First-principles data

formula & space group & case & method & remark & result \\
\hline
pristine copper (111) substrate & - & surface Cu atom (bonded to H and 9 Cu; level with the adsorbate-free surface's top heavy atom; one of 2 alike) beside the adsorbed product of the step NH2* → NH* + H* (earlier: NH2 is adsorbed alone), coverage 1.14 per nm² & PBEsol ΔSCF on r2SCAN+rVV10 geometries & the product may have lower forms & core-level Cu 2p3/2 binding energy (from the Fermi level, calibrated to one measured line) 932.73 eV; core-level Cu 2p3/2 binding-energy shift (relative to the substrate's own line) -0.08 eV \\
wurtzite AlN & P6$_3$mc, No. 186 & substitutional Be on the Al site next to substitutional Be on the Al site, charge -1, spin 1/2, about Cs symmetry, nucleus: N with 1 Be at 1.77 Å and 2 Al at 1.88 Å, with the most spin & HSE06 & - & isotropic ¹⁴N hyperfine coupling a 21.5 MHz; axial ¹⁴N hyperfine coupling b (A∥ = a + 2b) 35.6 MHz; quadrupole coupling eQVzz/h of ¹⁴N 5.80 MHz; field-gradient asymmetry η 0.02; net spin on the atom (in its Voronoi cell) 0.777 electrons; net s spin on the atom (in its PAW sphere) 0.017 electrons \\
near-interface V_O–H defect in an a-SiO$_2$/ML MoS$_2$ stack & - & 1.8 Å into the amorphous SiO2 from interface 1 & HISS & one site in one model; not checked against measurements & binding energy (positive if bound) relative to a free H atom (Fermi level at mid-gap of monolayer MoS2) 2.75 eV \\
hydroxylated α-Al2O3(0001), with 15.3 bridging OH per nm² & - & band of the O-H stretch of OH bonded to two Al (one mode per cell) at the reacting site after the step O-SiMe3* + TiCl4 → O-TiCl3* + SiMe3Cl (earlier: SiMe3(NMe2) binds at O-H and loses NMe2 as HNMe2), 1.4 nm² cell & r2SCAN+rVV10 & not checked against measurements; the product may have lower forms & infrared intensity (per cell, field normal to the surface) 17 km/mol \\
P out-diffusion at Si-terminated TaSi$_2$(10$\bar{1}$2) & - & 1.0 P atoms/nm², from its most stable site up to 2.15 Å deep to that on the surface & rev-vdW-DF2 + harmonic transition-state theory & not checked against measurements; a host atom moved far off its site; metastable, as a structure with a displaced host atom lies over 1 eV lower; rough, as the saddle is mainly a motion of other atoms & log10 of the rate constant in s⁻¹ (200 °C) 9.4; log10 of the rate constant in s⁻¹ (300 °C) 10.0; log10 of the rate constant in s⁻¹ (400 °C) 10.5 \\
aqueous reaction of water with the CdS model cluster Cd(OH)(H$_2$O)$_2$-SH that breaks the Cd–S bond & - & 3 further explicit waters, in pure water, hydrolysis & ωB97M-V/C-PCM//B3LYP-D4 & this method missed its lab check; the metal has fewer neighbors than in many solids, so may react far more easily than its film; the metal may hold too few waters; ωB97M-V's barriers on metals are below measured ones & Gibbs energy barrier at 25 °C (largest rise from the reactants or any minimum reached first) 66.6 kJ/mol; log10 of the Eyring rate per bond in s⁻¹ (25 °C, in pure water) 1.1 \\
gas-phase ligand exchange Sc(Me-amd)Cp2 + BH3 → ScHCp2 + BH2N(C(CH3)(NCH3))(CH3) & - & Me-amd: N,N'-dimethylacetamidinate & ωB97X-D3(BJ) & - & Sc-H distance (new bond in the first product) 1.82 Å; Sc-H Mayer bond order (new bond in the first product) 0.96; Hirshfeld charge on the Sc in the first product 0.40 e; B-N distance (new bond in the second product) 1.60 Å; B-N Mayer bond order (new bond in the second product) 1.62; Hirshfeld charge on the B in the second product 0.03 e \\
amorphous InGaZnO_x (In/Ga/Zn molar ratio 10/1/1) & - & In atom (bonded to 5 O at 2.07 to 2.27 Å), defect-free, quenched sample 6 & r²SCAN & such values missed their lab check, which had only other elements; a learned potential made the glass; the sign means little, as η is near 1 & quadrupole coupling C_Q of ¹¹⁵In -87 MHz; field-gradient asymmetry η 0.93 \\
F⁻ attack with NH$_4$⁺ on the Ge-Ge bond of GeH(GeH$_3$)$_2$-GeH$_3$ in aqueous solution (germanium cluster model) & - & 3 further explicit waters, etchant at 1 mol/L, its parts already together, direct path with no adduct & PBE0-D3(BJ)/SMD//B3LYP-D4 & this method missed its lab check; no saddle was found, so a constrained structure stands in for it; in ωB97M-V/SMD it lies below a neighboring minimum, so is no barrier from that side & Gibbs energy of the first transition state relative to the separated reactants (Ge-F forms and Ge-Ge breaks, 25 °C) 149.9 kJ/mol \\
a-SiO$_2$ (4.1 OH/nm²) & - & band of the wag of CH2 bonded to C and N (mixed with the umbrella of CH3 bonded to C; 2 modes per cell) at the reacting site before the step O-H* + (O)2Hf(NEtMe)2* → (O)3Hf(NEtMe)* + HNEtMe (earlier: Hf(NEtMe)4 binds at O-H and loses NEtMe as HNEtMe, then the grafted group loses NEtMe as HNEtMe to another O-H), 1.5 nm² cell & r2SCAN+rVV10 & one small patch, and a learned potential made the glass & share of the named motion in the band 55 % \\
gas-phase dissociative ionization e⁻ + ScH(OiPr)2 → ScH(OiPr) + OiPr⁺ (rearranged) + 2 e⁻ & - & - & ωB97M-V//ωB97X-D3(BJ) & not checked against measurements & thermochemical threshold energy at 0 K 10.65 eV \\
diamond cubic Si & Fd$\bar{3}$m, No. 227 & interstitial C atom, net spin 0 μB at charge 0 and 1 μB at charge -1 & HSE06 & - & mass-weighted displacement ΔQ between the charge states (0/-1) 1.69 amu^½ Å; largest displacement of an atom between the charge states (0/-1) 0.29 Å \\
pristine (0001) facet of hexagonal-phase La$_2$O$_3$ & - & O atom (in C5H7O2; bonded to C, and to 3 La of the surface) of reacted acetylacetone (enol) (split into C5H7O2 (on La) and H (on O)), coverage 0.83 per nm² & r2SCAN ΔSCF on r2SCAN+rVV10 geometries & its lab check passed, but had no case like this; other products may be lower; a little less sure, as it converged slowly & core-level O 1s binding energy (from the vacuum level of the adsorbate-free surface, calibrated to one measured line) 536.15 eV \\
Ru(0001), with a quarter layer of O in hcp hollows (2×2) & - & C atom (bonded to 2 H, N and C) of intact adsorbed (3-aminopropyl)triethoxysilane, coverage 0.57 per nm² & PBEsol ΔSCF on r2SCAN+rVV10 geometries & not checked against measurements & core-level C 1s binding-energy shift (relative to C bonded to 2 H, N and C in gaseous APTES, after adding the adsorbate-free surface's work function) 0.19 eV \\
a-Ga$_2$O$_3$ & - & O atom (bonded to 3 Ga at 1.87 to 1.92 Å) (the lower in coupling of 2 such), defect-free, quenched sample 8 & r²SCAN & such values missed their lab check; a learned potential made the glass & quadrupole coupling C_Q of ¹⁷O 4.01 MHz; field-gradient asymmetry η 0.07 \\
second intermediate in the aqueous cleavage of the Ge-O bond of Ge(GeH3)(OH)2-OGeH3 (a cluster model of germanium's native oxide) by H2O2 (keeping its O-O bond) & - & 3 further explicit waters, etchant at 1 mol/L, associative path; at this point: adduct & B3LYP-D4/C-PCM & - & Ge-O distance (bond to the leaving group) 2.139 Å \\